r2SCAN+rVV10 run on Y8Sn3SbTe4 in No. 166 finished: interband ε2 (0.5 eV) = 1.7, interband ε2 (0.75 eV) = 4.7, interband ε2 (1 eV) = 8.3, interband ε2 (1.25 eV) = 12, interband ε2 (1.5 eV) = 13, interband ε2 (2 eV) = 11
DFT-r2SCAN run on Y5Ni in No. 12 finished: plasma frequency = 1.91 eV, rms Fermi velocity = 2.29 ×10⁵ m/s, resistivity times mean free path = 32.8 ×10⁻¹⁶ Ω m², lowest plasma frequency = 1.35 eV, highest plasma frequency = 2.60 eV, resistivity times mean free path along best axis = 18.4 ×10⁻¹⁶ Ω m²
DFT-r2SCAN run on Ta2Se2S in No. 11 finished: states at Fermi level with spin-orbit coupling = 0.35 per eV per atom
DFT-r2SCAN run on Ag12Au3Ga in No. 123 finished: formation energy = -0.04 eV/atom